{"formula": "perovskite SrTiO3 with 1 V_Ti + 2 V_O per 8 f.u.", "case": "lowest arrangement found, stress-free", "xc": "DFT-PBEsol", "remark": "not checked against measurements", "energy relative to 0.875 perovskite SrTiO3 + 0.125 rock-salt SrO [meV per formula unit]": 318.9}